Simulation summary

gaseous SiH2MeCl (name: chloro(methyl)silane) was studied in G0W0@ωB97X-D3(BJ)//ωB97X-D3(BJ) (remark: not checked against measurements), where its binding energy of occupied level 8 (counted from the highest, with levels of like energy grouped) equals 23.2 eV and its binding energy of occupied level 9 (counted from the highest, with levels of like energy grouped) equals 25.2 eV.
Within G0W0@ωB97X-D3(BJ)//ωB97X-D3(BJ), gaseous SH(OMe) (name: hydrido(methoxo)sulfur) (remark: not checked against measurements) is found to have a binding energy of occupied level 8 (counted from the highest, with levels of like energy grouped) of 21.6 eV, a binding energy of occupied level 9 (counted from the highest, with levels of like energy grouped) of 24.0 eV and a binding energy of occupied level 10 (counted from the highest, with levels of like energy grouped) of 32.3 eV.